Relaxed structures from a DFT study of Cu on Ga's site near the interface of amorphous Al2O3 on amorphous InGa3Zn2O8

They can include metastable forms and reference structures, such as a clean host or a free molecule. Learned potentials proposed many of the starting structures, and made any amorphous part.

A periodic cell (Al104CuGa59In20O316Zn40, charge -2), relaxed in HSE06:
540
Lattice="11 11 0 -11 11 0 0 0 25.3497" pbc="T T T"
Ga -2.637 3.926 0.215
O -3.133 9.353 0.227
O 7.875 9.37 0.212
Ga -2.625 14.934 0.205
O 0.272 9.902 0.277
O 0.293 20.904 0.271
In 2.537 3.882 0.37
In 2.52 14.925 0.404
O -5.396 7.19 0.685
O 5.657 7.183 0.737
Zn -3.472 11.293 0.682
Zn 7.562 11.327 0.686
Zn -7.393 11.657 0.665
Zn 3.576 11.71 0.676
Ga -1.418 9.08 0.936
Ga -5.453 16.236 0.907
Ga -1.409 20.091 0.905
Ga 3.389 7.314 0.983
Ga 5.542 16.246 0.967
Ga 3.469 18.349 0.987
O -2.077 5.494 1.128
O 3.688 5.457 1.086
O -2.045 16.487 1.114
O 3.686 16.478 1.124
In -0.051 6.188 1.212
O 1.486 7.712 1.171
O -5.213 14.162 1.176
O 5.78 14.207 1.199
In -0.022 17.202 1.218
O 1.529 18.72 1.173
O -1.996 2.857 1.58
O -8.029 13.293 1.643
O -2.031 13.847 1.579
Zn -0.083 13.884 1.634
Zn -0.05 2.883 1.661
O -7.709 10.098 1.737
O 3.266 10.149 1.741
O 0.327 11.998 1.726
O 2.951 13.331 1.666
O 0.353 0.995 1.754
Zn -9.561 9.692 1.894
Zn 1.432 9.704 1.889
O -2.021 10.536 2.145
O 8.995 10.559 2.106
O -4.732 11.314 2.174
O 6.296 11.386 2.155
O 0.711 4.513 2.337
O -1.124 7.792 2.337
O 0.735 15.489 2.297
O -1.136 18.803 2.295
Ga -4.966 13.064 2.584
Ga 6.041 13.117 2.617
O 3.918 7.826 2.704
O -5.005 16.489 2.74
Zn -2.702 17.391 2.746
O -5.012 5.53 2.801
Zn -2.709 6.392 2.767
O -7.045 7.812 2.769
O -3.746 7.985 3.114
O 7.258 8.002 3.06
Ga -0.711 11.388 3.132
Ga 10.273 11.393 3.15
Ga 5.614 7.286 3.203
Zn -2.276 3.64 3.282
Zn -2.332 14.613 3.279
Ga -5.379 7.293 3.402
In 7.298 10.015 3.407
Ga -8.184 12.993 3.422
Ga -7.133 9.848 3.45
Ga 3.839 9.92 3.45
In -3.707 9.993 3.468
Ga 2.806 13.057 3.452
O 0.378 9.851 3.598
O 0.36 20.839 3.583
O -6.358 13.51 3.819
O 4.639 13.562 3.847
Zn -6.225 15.543 3.841
O 0.919 17.753 3.846
O 1 6.784 3.915
O -3.74 13.382 3.924
O 7.285 13.468 3.92
Zn 4.764 15.602 3.928
Ga -0.327 19.088 3.94
Ga 1.276 4.873 4.048
Ga -0.278 8.091 3.967
Ga 1.223 15.839 4.036
O -8.123 11.335 4.114
O 2.844 11.396 4.124
O -1.031 1.87 4.268
O -2.297 5.225 4.298
Zn 2.871 7.181 4.325
O 5.443 9.823 4.311
O -1.033 12.832 4.275
O -2.34 16.2 4.266
Zn 2.772 18.133 4.275
O -5.568 9.691 4.386
O 1.76 2.97 4.512
O 1.707 13.978 4.549
O 3.12 5.217 4.602
O 3.059 16.223 4.587
O 8.626 10.696 4.886
O 5.138 7.251 5.039
O -8.024 8.892 5.012
O 3.03 8.974 5.003
O -2.376 10.635 4.96
Zn -9.383 10.301 5.104
Zn 1.629 10.333 5.131
O -5.831 7.167 5.222
Ga -2.72 12.469 5.218
Ga 8.254 12.524 5.228
Ga -5.527 13.406 5.524
O -0.968 8.017 5.641
Ga 5.417 13.457 5.571
O -5.114 15.214 5.558
O 5.881 15.264 5.637
O -1.092 18.987 5.57
Zn -0.321 2.938 5.812
O 0.525 4.717 5.776
O 0.44 15.736 5.753
Ga 4.793 8.941 5.916
Zn -0.387 13.962 5.866
Ga -6.39 8.802 5.995
O -4.388 12.093 6.094
O 6.598 12.186 6.095
In -3.201 4.962 6.184
In -3.233 15.948 6.168
Zn 4.815 5.869 6.275
In 2.448 3.822 6.432
O -2.268 2.875 6.509
O -2.305 13.821 6.483
In 2.332 14.9 6.485
Zn 4.764 16.818 6.524
Zn -0.254 6.333 6.581
In 8.951 9.498 6.619
Zn -0.334 17.354 6.594
In -1.89 9.553 6.727
O 0.582 10.299 6.703
O -6.963 13.384 6.693
O 3.961 13.515 6.703
O 0.588 21.337 6.652
O 4.579 10.562 6.93
O 6.893 9.122 6.983
O -6.448 10.394 7.002
O 0.961 2.479 7.335
O -3.899 9.132 7.275
Ga -4.68 10.786 7.412
O 0.865 13.527 7.446
O -1.845 16.616 7.434
O -1.829 5.717 7.458
O 1.312 7.081 7.495
Ga 6.376 10.879 7.48
O -4.714 17.021 7.544
O 1.135 18.194 7.497
O 3.641 5.059 7.584
O 4.236 8.128 7.641
O -4.712 5.919 7.742
Zn -9.458 11.617 7.68
O 3.367 16.204 7.653
O -6.784 8.01 7.817
Ga 0.871 8.781 7.811
Zn 1.416 11.669 7.751
O 8.432 11.231 7.94
Ga 0.664 19.87 7.873
O -2.178 11.254 8.09
Ga -6.558 12.899 8.414
Ga 4.362 13.006 8.409
Zn 2.958 6.739 8.499
O -0.871 8.866 8.511
Ga 3.869 9.862 8.527
In -2.973 13.265 8.499
In 8.005 13.258 8.512
O -1.068 20.167 8.467
Zn 2.695 17.762 8.636
In 6.146 7.842 8.657
Ga -7.159 9.749 8.673
O -4.875 12.165 8.699
O 6.046 12.329 8.704
In -4.816 7.792 8.833
O -7.859 11.717 8.85
O 3.085 11.798 8.833
Ga -5.622 15.855 8.843
O -8.986 9.485 8.923
O 2.093 9.51 8.916
O -3.952 15.032 9.007
Ga 0.338 2.69 9.091
Ga 0.315 13.772 9.242
Ga 5.603 15.834 9.156
Zn -2.459 16.435 9.24
O -3.775 4.01 9.326
Zn -2.122 5.149 9.266
O 0.198 0.808 9.439
O 5.548 9.814 9.439
O -1.334 3.206 9.505
Ga 9.554 10.755 9.529
O -5.523 9.686 9.632
O -1.406 14.186 9.575
O -6.565 14.306 9.591
O 4.42 14.411 9.594
O 4.631 6.365 9.7
O 0.246 11.87 9.668
O 1.533 3.902 9.762
Ga -1.416 10.931 9.788
O 1.572 14.98 9.854
O -3.398 18.192 9.918
O -3.157 7.263 9.998
Ga -1.444 7.895 9.97
O -6.033 6.308 10.064
Zn -9.158 11.033 10.3
Zn 1.933 11.093 10.334
O -1.001 17.33 10.323
O -0.801 6.232 10.368
O 8.261 11.961 10.45
Zn 6.279 11.322 10.529
Zn -4.702 11.226 10.572
O -2.796 11.957 10.597
O 2.109 17.888 10.625
Ga 3.005 3.276 10.729
O 2.188 6.956 10.751
Ga 3.063 14.426 10.85
Ga -1.923 18.828 10.836
O -1.179 9.473 11.018
O -1.164 20.531 11.015
In 0.614 16.452 11.103
In 0.848 5.343 11.231
O -8.046 9.824 11.307
O 2.973 9.89 11.353
Ga 3.983 6.343 11.466
O -8.544 12.683 11.457
O 2.439 12.814 11.528
In -1.812 2.495 11.609
In -1.874 13.561 11.686
Zn -3.101 6.266 11.8
Ga 4.514 17.337 11.847
Ga 2.265 19.261 11.858
O 3.111 4.62 11.961
Ga 2.2 8.405 11.987
O 5.327 12.125 12.009
O -0.037 14.548 11.982
O 0.01 3.41 12.078
O -5.661 11.971 12.095
O 3.674 15.638 12.105
O -2.668 4.413 12.197
O 5.527 5.795 12.236
Zn -3.665 17.138 12.183
O -2.846 15.324 12.251
O -0.424 0.775 12.407
O -4.847 6.864 12.498
Zn -7.327 11.131 12.517
Zn 3.7 11.264 12.503
O -2.604 18.695 12.551
Ga -0.527 20.942 12.723
Ga 1.162 1.612 12.795
O -0.66 12.083 12.845
Ga 1.105 12.584 12.846
O 3.539 7.541 12.924
Ga -1.12 9.105 12.878
O -7.44 7.495 12.971
O -2.454 7.829 12.999
O 0.736 19.487 13.003
O 0.646 8.339 13.053
Cu 7.445 9.173 13.15
O 0.557 16.705 13.224
O 0.549 5.633 13.312
Zn -6.427 15.523 13.331
Ga 6.348 12.573 13.492
Ga -4.789 12.705 13.497
Ga -4.201 8.227 13.606
O -9.003 11.089 13.562
O 2.031 11.123 13.557
O 8.283 13.025 13.641
O -2.938 12.981 13.695
O 6.161 14.462 13.687
Al 0.056 15.09 13.675
Al 0.056 4.034 13.776
Zn 4.329 15.043 13.805
Al -3.115 4.037 13.865
O -4.384 10.02 13.86
O 6.689 10.697 13.877
O -4.96 14.48 13.904
Al -3.153 14.949 13.942
O 1.296 13.903 14.085
O 1.212 2.776 14.163
Al 0.681 18.118 14.21
Al 0.748 7.037 14.311
O 9.752 10.188 14.424
O -1.262 10.018 14.462
Ga -1.523 11.925 14.616
O -1.423 14.973 14.617
O -1.442 4.045 14.689
Al 3.87 7.481 14.705
O -3.482 5.571 14.837
Al -7.249 7.49 14.829
O -3.495 16.557 14.783
Ga 9.334 11.994 14.885
O 4.237 5.625 14.958
O 4.255 16.701 14.99
O -5.181 7.617 15.141
O -7.606 9.291 15.111
O 3.382 9.257 15.117
O 2.183 6.767 15.226
O 5.687 7.576 15.185
Al -8.958 10.474 15.193
Al 2.073 10.481 15.179
O -5.483 12.271 15.198
O 2.087 17.764 15.185
O -0.707 18.302 15.239
O 5.544 12.477 15.311
O -0.614 7.278 15.372
Al -4.48 10.807 15.413
O 3.327 14.449 15.516
O 3.248 3.399 15.638
Al 6.462 10.995 15.568
Al -5.118 16.816 15.634
Al -5.099 5.819 15.672
Al -2.178 6.476 15.743
Al -2.275 17.519 15.75
Al -1.05 20.004 15.808
Al 1.583 2.557 15.912
Al 2.664 5.111 15.865
O -0.411 12.889 15.92
Al 1.478 13.517 15.855
Al 2.574 16.126 15.85
O -0.481 1.902 16.025
Al -0.998 8.995 15.973
O -2.879 11.323 15.984
O 0.673 20.635 16.044
O -2.68 8.201 16.105
O 0.722 9.672 16.056
O -8.708 11.943 16.099
O 2.342 11.978 16.067
Al -6.187 13.729 16.143
O 0.878 15.28 16.14
O -2.699 19.276 16.073
O 0.845 4.282 16.152
O 8.099 11.35 16.158
Al 4.797 13.763 16.28
Al -1.089 14.578 16.403
Al -1.069 3.615 16.467
O -5.162 15.162 16.547
O -5.228 9.768 16.59
O 5.726 9.81 16.553
O 5.84 15.182 16.551
Al 6.589 8.217 16.67
Al -4.336 8.209 16.782
Al -6.901 9.337 16.758
Al 4.081 9.291 16.753
O -2.829 13.88 16.927
O -1.917 16.189 16.918
O -2.846 2.904 17.026
O -1.939 5.209 16.988
O -6.926 7.618 16.983
O -4.136 17.378 17.146
O -4.241 6.39 17.223
O 4.157 7.645 17.201
Al -3.601 15.435 17.348
Al -3.613 4.46 17.395
Al -2.929 12.231 17.498
O 2.702 5.329 17.627
O -8.073 10.175 17.647
O 2.958 10.207 17.642
O 2.702 16.316 17.599
Al 8.054 12.288 17.657
O -6.591 12.93 17.655
Al 1.216 9.627 17.783
O 4.348 13.015 17.769
O 1.624 13.535 17.822
Al 1.157 20.618 17.797
O 1.639 2.542 17.856
Al -8.223 12.018 17.935
Al 2.76 12.028 17.943
O -0.727 9.122 18.111
Al 1.269 4.366 18.237
Al 2.942 6.974 18.215
O -0.607 14.471 18.232
Al 1.252 15.356 18.218
Al 2.935 17.973 18.151
O 1.483 18.95 18.233
O -0.693 20.132 18.229
O -0.6 3.481 18.279
O 1.484 7.97 18.266
O -4.352 11.624 18.348
O 6.926 8.555 18.424
O 6.581 11.643 18.376
O -4.042 8.539 18.507
O -1.536 11.842 18.514
Al 0.033 1.82 18.587
O 0.213 5.752 18.606
O -10.025 11.208 18.623
O 0.983 11.201 18.61
O 9.447 11.861 18.629
Al 0.026 12.817 18.566
O 0.21 16.747 18.601
Al -3.653 17.871 18.899
Al -1.428 5.075 18.995
Al -3.643 6.841 18.979
Al -0.151 7.447 18.984
Al -1.442 16.068 18.958
Al -0.164 18.451 18.975
O -3.399 4.803 19.124
O -1.904 6.88 19.147
O -3.385 15.767 19.078
O -1.917 17.87 19.098
Al -5.764 12.555 19.196
Al -1.431 10.267 19.347
Al 5.188 12.561 19.282
Al -4.519 10.072 19.408
Al 6.463 10.056 19.367
Al 9.55 10.254 19.407
O -6.185 9.363 19.639
O 4.837 9.353 19.704
O -7.491 11.925 19.671
O 3.467 11.902 19.718
O 3.563 17.813 19.773
O 3.53 6.819 19.854
O 1.969 15.262 20.027
O 1.959 4.275 20.061
O 6.055 6.445 20.053
O -4.944 6.452 20.124
O -4.948 13.917 20.127
O -2.923 10.101 20.231
O 8.029 10.054 20.242
O 6.057 13.919 20.159
O 0.573 1.89 20.302
O 0.569 12.889 20.279
Al -9.938 11.147 20.509
Al 1.098 11.145 20.487
Al -4.745 15.708 20.489
Al 6.234 15.708 20.539
Al -6.002 7.845 20.632
O -8.817 9.743 20.604
O 2.195 9.721 20.613
O -5.176 11.469 20.627
O -1.122 4.706 20.714
O 0.296 7.482 20.703
Al 5.006 7.819 20.659
Al 3.866 10.44 20.72
Al -7.139 10.462 20.672
O 5.804 11.475 20.671
O -1.128 15.71 20.685
O 0.275 18.498 20.695
Al 3.021 5.483 20.842
O -0.452 10.317 20.779
Al 3.026 16.492 20.786
O -0.488 21.343 20.839
Al 1.415 3.056 21.23
Al 1.414 14.058 21.211
O 4.467 4.606 21.394
O 4.45 15.602 21.38
Al 1.835 8.133 21.547
Al -4.33 12.828 21.461
Al 6.658 12.828 21.504
Al 0.146 16.822 21.529
Al 1.817 19.147 21.535
Al 0.153 5.817 21.559
O -4.657 8.625 21.588
O 6.352 8.528 21.667
O -7.315 8.22 21.878
O 3.695 8.227 21.914
Al -3.285 9.582 21.884
Al 7.686 9.556 21.911
O 1.907 17.254 21.912
O -3.727 4.88 22.046
O 1.905 6.247 21.972
O 8.335 13.345 21.987
O -2.66 13.351 21.964
O -3.73 15.89 22.018
Al -2.049 15.219 22.135
Al -2.048 4.212 22.158
O -8.216 13.444 22.243
O 2.774 13.454 22.245
O -9.895 11.383 22.31
O 1.109 11.385 22.284
O 0.535 3.99 22.404
O 0.53 14.999 22.38
O -6.991 10.934 22.475
O 4.002 10.933 22.513
Al -0.273 10.17 22.587
Al -6.765 14.376 22.639
Al -0.283 21.174 22.628
O -1.806 9.055 22.715
Al 4.212 14.401 22.657
O -1.817 20.057 22.739
O -1.11 6.031 22.797
O -5.28 13.438 22.835
O -1.11 17.029 22.778
O -3.786 11.095 22.85
O 7.196 11.093 22.876
O 5.706 13.473 22.858
O 0.903 8.819 23.046
Al -8.42 11.825 23.043
Al 2.569 11.837 23.046
O 0.909 19.818 23.045
Al -4.349 5.775 23.446
O -5.913 6.407 23.402
Al -2.468 12.361 23.449
Al -4.344 16.78 23.429
O 5.086 6.405 23.473
Al -1.667 7.477 23.544
Al -6.7 7.925 23.473
Al 4.305 7.932 23.504
Al -5.521 10.811 23.494
Al 5.464 10.819 23.544
Al 8.526 12.359 23.47
Al -1.659 18.47 23.546
O -1.669 3.766 23.94
O -0.969 11.476 23.864
O 10.026 11.482 23.898
O -1.675 14.767 23.921
O -3.341 7.119 24.023
Al 0.091 14.983 24.044
O -3.328 18.106 24.037
Al 0.093 3.973 24.064
O -5.527 9.154 24.127
O 5.466 9.16 24.174
O -6.878 14.473 24.398
O 4.097 14.501 24.415
O -8.02 8.037 24.635
O 2.962 8.036 24.647
O -8.833 11.565 24.699
O 2.145 11.573 24.697
O -4.308 4.596 24.829
Al 1.123 8.4 24.782
Al -5.224 13.578 24.751
Al 5.756 13.614 24.769
O -4.299 15.579 24.808
Al 1.149 19.394 24.782
O -5.815 11.85 24.888
O 5.162 11.888 24.907
O -3.412 12.899 24.853
O 7.58 12.929 24.862
O 0.973 5.151 25.011
O -0.669 7.714 24.993
Al -4.346 8.195 25.047
O 0.971 16.166 24.989
O -0.643 18.714 24.982
O 0.577 2.6 25.069
Al 6.67 8.19 25.061
O 0.547 13.606 25.052
Al 0.456 0.758 25.23
Al 0.433 11.762 25.21
